We ran DFT (LDA) on Pb2HfZrO6 (R-3) (remark: doubtful: it includes the strain energy of another functional's geometry) and found that its energy of mixing from PbZrO3 and PbHfO3 in the R-3c structure is -0.004 meV/atom.